Simulation summary

SnSi4C5 (space group P3m1), neutral silicon vacancy defect (Vac_Si) (site 2 of 4), 30-atom cell, from the pure elements; revPBE (remark: doubtful: it includes the strain energy of another functional's geometry); formation energy 6.92 eV
In2Ga2AsSb3 (space group R3m), neutral gallium vacancy defect (Vac_Ga) (next to 1 As and 3 Sb), 32-atom cell, from the pure elements; r²SCAN; formation energy 2.76 eV
Sn3PbSe4 (space group Pm-3m), neutral selenium antisite on the lead site (Se_Pb), 32-atom cell, from the pure elements; PBEsol (remark: doubtful); formation energy 2.29 eV
NbRu3Al2 (space group Cmmm), neutral Nb-on-Ru antisite (14-fold site), 24-atom cell, from the pure elements; PET-OMAD-S (machine-learned potential); formation energy 1.74 eV
GeSi2N4 (space group Pm), neutral germanium vacancy defect (Vac_Ge) (site 2 of 2), 42-atom cell, from the pure elements; PBEsol; formation energy 9.40 eV
CoCuAl4 (space group P4/mmm), neutral aluminum antisite on the copper site (Al_Cu), 24-atom cell, from the pure elements; MACE-MPA-0 (machine-learned potential); formation energy 1.17 eV
Mg2Zn3O5 (space group R3m), neutral magnesium vacancy defect (Vac_Mg) (site 1 of 2), 30-atom cell, from the pure elements; PET-OMat-S (machine-learned potential); formation energy 8.05 eV
Hg4TeS3 (space group P-43m), neutral tellurium vacancy defect (Vac_Te), 32-atom cell, from the pure elements; LDA (remark: doubtful: it includes the strain energy of another functional's geometry); formation energy 2.04 eV
Ge3Si5 (space group Amm2), neutral germanium vacancy defect (Vac_Ge) (site 1 of 2), under +4.5% of biaxial strain in the (001) plane, 32-atom cell, Ge-rich; LDA (remark: doubtful: it includes the strain energy of another functional's geometry); formation energy 3.55 eV
TlInTe5 (space group I-4), neutral H interstitial, 28-atom cell, from the pure elements; PBEsol; formation energy 0.66 eV
MoTiSe2Te2 (space group P3m1), neutral tellurium antisite on the titanium site (Te_Ti), 24-atom cell, from the pure elements; r²SCAN+D3(BJ); formation energy 4.16 eV
LiGa (space group Fd-3m), neutral Li vacancy, 32-atom cell, Li-rich; PET-OMat-S (machine-learned potential); formation energy 0.07 eV
HfMoN2 (space group P-6m2), neutral hafnium vacancy defect (Vac_Hf), 32-atom cell, from the pure elements; r²SCAN; formation energy 3.24 eV
Sc2TiSiO7 (space group Cm), neutral copper interstitial (Cu_i), 33-atom cell, from the pure elements; PBEsol; formation energy 3.30 eV
NaNCO (space group R3m), neutral Na vacancy, 52-atom cell, from the pure elements; PBE; formation energy 4.56 eV
Mg2Cd2Se3Te (space group Pmm2), neutral oxygen interstitial (O_i), 32-atom cell, from the pure elements; PBE; formation energy -1.18 eV